Calculated properties

When Sb4TeSe3I4 (space group P3m1, no. 156) is calculated with TM, the directional harmonic mean hole mass ⟨1/mh*⟩⁻¹ is 0.636 m_0. When BiSe2 (space group C2/m, no. 12) (-1.2% uniaxial strain along [010]) is calculated with rev-vdW-DF2, the directional harmonic mean hole mass ⟨1/mh*⟩⁻¹ is 0.219 m_0, the strain energy is 0.709 meV atom⁻¹ and the uniaxial stress σ (positive in tension) is -0.660 GPa. When AlSbSe (space group P2_1/m, no. 11) (on the lattice of AlAsSe) is calculated with DFT-LDA (remark: doubtful: the gap is so narrow that the bands may be inverted), the directional harmonic mean hole mass ⟨1/mh*⟩⁻¹ is 0.594 m_0. When Lu2Bi4O9 (space group C2, no. 5) (on the lattice of La2Bi4O9) is calculated with r2SCAN meta-GGA (remark: doubtful), the directional harmonic mean hole mass ⟨1/mh*⟩⁻¹ is 2.921 m_0. When Sr2Bi2O2S3 (space group C2/m) is calculated with r2SCAN meta-GGA, the directional harmonic mean hole mass ⟨1/mh*⟩⁻¹ is 0.552 m_0. When anatase-type ZrO2 is calculated with optB88-vdW (remark: doubtful), the directional harmonic mean hole mass ⟨1/mh*⟩⁻¹ is 1.869 m_0. When Ca3GeO5 (space group P-43m) (-1.5% biaxial strain in the (001) plane) is calculated with DFT-LDA (remark: doubtful), the directional harmonic mean hole mass ⟨1/mh*⟩⁻¹ is 1.831 m_0. When Ag2CaSiSSe3 (space group Cm, no. 8) is calculated with GGA-PBEsol, the directional harmonic mean hole mass ⟨1/mh*⟩⁻¹ is 0.571 m_0. When Cs2CuAuI6 (space group I4/mmm) is calculated with TASK, the directional harmonic mean hole mass ⟨1/mh*⟩⁻¹ is 0.445 m_0. We ran r2SCAN+D3(BJ) on C10H6Cl6N2O2 (space group P-1) (remark: doubtful) and found that its directional harmonic mean hole mass ⟨1/mh*⟩⁻¹ is 4.817 m_0. When AsOF (space group Cc, no. 9) is calculated with TASK, the directional harmonic mean hole mass ⟨1/mh*⟩⁻¹ is 1.788 m_0. We ran r2SCAN meta-GGA on In5GaAlN7 (space group R3m, no. 160) (remark: doubtful) and found that its directional harmonic mean hole mass ⟨1/mh*⟩⁻¹ is 0.689 m_0. When LaLiCdAs2 (space group P3m1, no. 156) (-1.5% biaxial strain in the (0001) plane) is calculated with DFT-LDA, the directional harmonic mean hole mass ⟨1/mh*⟩⁻¹ is 0.228 m_0. We ran DFT-LDA on Br3F (space group Cmc2_1, no. 36) (at 2 GPa) and found that its directional harmonic mean hole mass ⟨1/mh*⟩⁻¹ is 1.836 m_0. When MgV2O5 (space group Cmcm, no. 63) (+2.4% uniaxial strain along [001]) is calculated with r2SCAN meta-GGA (remark: doubtful), the directional harmonic mean hole mass ⟨1/mh*⟩⁻¹ is 5.199 m_0. When C8H12N4 (space group P-1, no. 2) is calculated with r2SCAN+D3(BJ) (remark: doubtful), the directional harmonic mean hole mass ⟨1/mh*⟩⁻¹ is 7.808 m_0.